* SiHCl3* dissociation into SiCl3* and H* on Si-terminated Mo3Si(110) with 14.8 preadsorbed F atoms per nm², periodic surface cell of 1.35 square nanometres: harmonic transition-state theory on RPBE//rev-vdW-DF2 (remark: the surface itself rearranges; the layer rearranges into a higher form than its reference, and a lower one may exist; the layer rearranges into a lower form than its reference; the layer has a lower arrangement that the search missed; counts from the reactant's rearranged layer; the top may be too high, as its layer is in a higher form than the reactant's; may include a further rebuilding of the surface; the barrier may be too low, as DFT didn't follow the whole path) log10 of the backward rate constant in s⁻¹ (300 °C, per site at unit coverages) 1.2
* the reaction CHC* → CH* + C* on Si/Ti-terminated C54-TiSi2(131) (axes a < b < c): harmonic transition-state theory on RPBE//rev-vdW-DF2 (remark: the surface itself rearranges) log10 of the backward rate constant in s⁻¹ (300 °C, per site at unit coverages) 3.0
* the reaction Rh(cod)(Cp)* → Rh(cyclo[CCHCHCHCH])(cod)* + H* on Rh(111), cod: 1,5-cyclooctadiene: harmonic transition-state theory on rev-vdW-DF2 (remark: this method missed its lab check on barriers; an adsorbate's ring lies on the surface, and has nearly left its metal) log10 of the backward rate constant in s⁻¹ (300 °C, per site at unit coverages) -8.1
* the reaction Ru(dmpd)* → Ru* + dmpd* on Ru(10-15) precovered with 13.3 O per nm², 1.35 nm² cell, dmpd: 2,4-dimethylpentadienyl: harmonic transition-state theory on optB88-vdW//rev-vdW-DF2 (remark: the same calculation in rev-vdW-DF2 missed its lab check on clean surfaces' barriers; the layer rearranges into a higher form than its reference, and a lower one may exist; the surface itself rearranges; the search may have missed a lower arrangement of the layer; only an estimate, as no saddle converged) log10 of the backward rate constant in s⁻¹ (300 °C, per site at unit coverages) -4.3
* SiH3Cl* → SiH3* + Cl* on Si-terminated tetragonal WSi2(112) with 14.5 preadsorbed Si atoms/nm², periodic surface cell of 1.24 square nanometres: harmonic transition-state theory on rev-vdW-DF2 (remark: this method missed its lab check on clean surfaces' barriers; the surface itself rearranges; the search may have missed a lower arrangement of the layer) log10 of the backward rate constant in s⁻¹ (300 °C, per site at unit coverages) -4.1
* dissociation of adsorbed SiH2N(CH3)2 into adsorbed SiHN(CH3)2 and H on the Co/Si-terminated CoSi2(110) surface: harmonic transition-state theory on rev-vdW-DF2 (remark: this method missed its lab check on barriers) log10 of the backward rate constant in s⁻¹ (300 °C, per site at unit coverages) 11.8
* elementary step MoOCl4* + SiCl3* → MoOCl3* + SiCl4* on Si-terminated Mo5Si3(110): harmonic transition-state theory on optB88-vdW//rev-vdW-DF2 (remark: the same calculation in rev-vdW-DF2 missed its lab check on barriers; a bond is so stretched that an adsorbate may be little more than its pieces; the barrier may be too low, as DFT didn't follow the whole path; a much lower path may exist) log10 of the backward rate constant in s⁻¹ (300 °C, per site at unit coverages) 3.7
* the reaction Si2H6* + F* → SiH3SiH2* + HF* on Si-terminated IrSi(011) (axes b < a < c) precovered with 5.1 F per nm², 1.57 nm² cell: harmonic transition-state theory on r2SCAN+rVV10//rev-vdW-DF2 (remark: the same calculation in rev-vdW-DF2 missed its lab check on clean surfaces' barriers; a bond is so stretched that an adsorbate may be little more than its pieces; the barrier may be too high, as the path starts above the reactants' lowest state; the saddle has no imaginary mode on a rigid slab; DFT didn't follow the whole path) log10 of the backward rate constant in s⁻¹ (300 °C, per site at unit coverages) -8.6
* elementary step CCN* → CN* + C* on NiSi(111) with mixed Ni/Si termination: harmonic transition-state theory on r2SCAN+rVV10//rev-vdW-DF2 (remark: the same calculation in rev-vdW-DF2 missed its lab check on barriers; the surface itself rearranges) log10 of the backward rate constant in s⁻¹ (300 °C, per site at unit coverages) -1.8
* MoF5* + H* → MoF4* + HF* on the Mo/N-terminated β-Mo2N(001) surface: harmonic transition-state theory on rev-vdW-DF2 (remark: this method missed its lab check on barriers; a lower minimum than the products' lies just after the saddle; the path's real top is probably higher; only an estimate, as no saddle converged) log10 of the backward rate constant in s⁻¹ (300 °C, per site at unit coverages) 8.4
* the reaction Pt(MeCp)(CH3)3* + O* → Pt(MeCp)(CH2)(CH3)2* + OH* on Pt(111): harmonic transition-state theory on r2SCAN+rVV10//rev-vdW-DF2 (remark: the same calculation in rev-vdW-DF2 missed its lab check on barriers; an adsorbate's ring lies on the surface, and has nearly left its metal) log10 of the backward rate constant in s⁻¹ (300 °C, per site at unit coverages) -13.5
* MoO2(CH3)I* + H* -> MoO2I* + CH4* on Mo (111): harmonic transition-state theory on RPBE//rev-vdW-DF2 (remark: a pose with a barely broken bond is lower) log10 of the backward rate constant in s⁻¹ (300 °C, per site at unit coverages) 2.9